CH$_4$(ads) → CH$_3$(ads) + H(ads) over CH$_3$-precovered (6.8 per nm²) Co/Si-terminated CoSi(100), 1.17 nm² surface supercell by RPBE//rev-vdW-DF2 (remark: the reactant is unbound in this method, so this means little) -> activation barrier from the adsorbed reactant 1.45 eV
SiHI$_2$–H bond-breaking step SiH$_2$I$_2$* → SiHI$_2$* + H* on Si-terminated t-MoSi$_2$(112) with 9.7 CO nm⁻² preadsorbed, 1.24 nm² surface supercell by r²SCAN+rVV10//rev-vdW-DF2 (remark: the same calculation in rev-vdW-DF2 missed its lab check on clean surfaces' barriers; the surface itself rearranges; the layer rearranges into a lower form than its reference; an adsorbed state may be short-lived; the layer has a lower arrangement that the search missed; counts from the reactant's rearranged layer; the top may be too high, as its layer is in a higher form than the reactant's; may include a further rebuilding of the surface) -> activation barrier from the adsorbed reactant 3.94 eV
the reaction CH2CCH* → CH2* + CHC* on Al-terminated NiAl(100) by RPBE//rev-vdW-DF2 -> activation barrier from the adsorbed reactant 1.93 eV
HCN(ad) → CH(ad) + N(ad) on Al/Co-terminated CoAl(110) precovered with 14.3 × 10¹⁴ Al atoms/cm², 0.91 nm² surface supercell by RPBE//rev-vdW-DF2 -> activation barrier from the adsorbed reactant 0.96 eV, energy of the transition state relative to the gas-phase reactant -0.03 eV, energy of the transition state less that on the clean surface, both relative to the gas -0.17 eV
the reaction Rh(hfac)(CO)2* → Rh(CF3C(O)CC(CF3)O)(CO)2* + H* on Rh(211) precovered with 11.2 B per nm², 1.78 nm² cell, hfac: hexafluoroacetylacetonate by rev-vdW-DF2 (remark: this method missed its lab check on clean surfaces' barriers; the surface itself rearranges) -> activation barrier from the adsorbed reactant 0.99 eV, energy of the transition state relative to the gas-phase reactant -2.28 eV
reaction Ir(cod)(Cp)* → Ir(cyclo[CCH2CH2CHCHCH2CH2CH])(Cp)* + H* on Ir(111) precovered with 5.6 CO per nm², 1.61 nm² cell, cod: 1,5-cyclooctadiene by optB88-vdW//rev-vdW-DF2 (remark: the same calculation in rev-vdW-DF2 missed its lab check on clean surfaces' barriers) -> activation barrier from the adsorbed reactant 0.86 eV, energy of the transition state less that on the clean surface, both relative to the gas 0.22 eV
(CH₃)₂NNH₂(ads) → CH₃N(CH₂)NH₂(ads) + H(ads) on Ru(0001) at a NH precoverage of 9.8 nm⁻², 1.02 nm² cell by r²SCAN+rVV10//rev-vdW-DF2 (remark: the same calculation in rev-vdW-DF2 missed its lab check on clean surfaces' barriers; the layer rearranges into a higher form than its reference, and a lower one may exist) -> activation barrier from the adsorbed reactant 0.84 eV, energy of the transition state relative to the gas-phase reactant 0.10 eV
the reaction Al(acac)Cl2* → AlCl2* + acac* on Al/Cu-terminated θ-CuAl2(101), acac: acetylacetonate by optB88-vdW//rev-vdW-DF2 (remark: the same calculation in rev-vdW-DF2 missed its lab check; DFT didn't follow the whole path; the top lies below the separated reactants or products) -> activation barrier from the adsorbed reactant 0.41 eV, energy of the transition state relative to the gas-phase reactant -0.85 eV
the reaction CH3C(CH)OH* → CH3C(CH)O* + H* on Al/Cu-terminated η2-CuAl(001) (axes b < c < a) by rev-vdW-DF2 (remark: this method missed its lab check) -> activation barrier from the adsorbed reactant 0.42 eV
the reaction AlH2(acac)* → AlH(acac)* + H* on Al-terminated Ni2Al3(10-11), acac: acetylacetonate by optB88-vdW//rev-vdW-DF2 (remark: the same calculation in rev-vdW-DF2 missed its lab check; a bond is so stretched that an adsorbate may be little more than its pieces) -> activation barrier from the adsorbed reactant 0.42 eV
the reaction Si3H8* → SiH3SiH2* + SiH3* on Si-terminated C54-TiSi2(111) precovered with 3.7 N(CH3)2 per nm², 1.36 nm² cell by RPBE//rev-vdW-DF2 (remark: an adsorbed state may be short-lived; it may split as it lands; the layer rearranges into a higher form than its reference, and a lower one may exist; a lower path, on which other bonds change too, may exist; the reactant is unbound in this method, so this means little) -> activation barrier from the adsorbed reactant 2.24 eV
dissociation of adsorbed AlI$_3$ into adsorbed AlI$_2$ and I on the Br-covered, Al-terminated Al$_3$Ti(110) surface (8.6 Br nm⁻²), 1.4 nm² surface supercell by r²SCAN+rVV10//rev-vdW-DF2 (remark: the same calculation in rev-vdW-DF2 missed its lab check on clean surfaces' barriers; the surface itself rearranges; the layer rearranges into a lower form than its reference; an adsorbed state may be short-lived; it may split as it lands; the layer has a lower arrangement that the search missed; counts from the reactant's rearranged layer; the top may be too high, as its layer is in a higher form than the reactant's; may include a further rebuilding of the surface) -> activation barrier from the adsorbed reactant 1.52 eV
the reaction RuCl2* → RuCl* + Cl* on Al/Ru-terminated RuAl(110) by r²SCAN+rVV10//rev-vdW-DF2 (remark: the same calculation in rev-vdW-DF2 missed its lab check; the barrier may be too low, as DFT didn't follow the whole path; the slab's lower magnetic state isn't used) -> activation barrier from the adsorbed reactant 0.38 eV
decomposition of chemisorbed or physisorbed CH$_3$CH$_2$CH$_3$ to surface-bound CH$_3$CHCH$_3$ and H on Si/Ti-terminated Ti$_5$Si$_3$(0001) by r²SCAN+rVV10//rev-vdW-DF2 (remark: the same calculation in rev-vdW-DF2 missed its lab check; run without spin, with rev-vdW-DF2's change with spin added; the program warned about an electronic state) -> activation barrier from the adsorbed reactant 0.35 eV, energy of the transition state relative to the gas-phase reactant -0.20 eV
RhCl₃* dissociation to RhCl₂* and Cl* on the Al/Rh-terminated RhAl(110) surface at a preadsorbed C₂H₅ coverage of 4.9 nm⁻², 1.01 nm² cell by r²SCAN+rVV10//rev-vdW-DF2 (remark: the same calculation in rev-vdW-DF2 missed its lab check on clean surfaces' barriers; the layer rearranges into a higher form than its reference, and a lower one may exist; further bonds break past the saddle) -> activation barrier from the adsorbed reactant 0.14 eV, energy of the transition state relative to the gas-phase reactant -3.43 eV, energy of the transition state less that on the clean surface, both relative to the gas 1.31 eV
reaction Mo(N(CH3)2)2* → Mo(CH3NCH2)(N(CH3)2)* + H* on Si-terminated Mo5Si3(110) by rev-vdW-DF2 (remark: this method missed its lab check) -> activation barrier from the adsorbed reactant 0.58 eV